NaP<sub>3</sub> (R-3m, #166) was studied in r²SCAN (remark: doubtful: it relaxed to a cell whose proportions differ from the given one's by over 8%), where its cell volume per atom equals 31.9 Å^3/atom.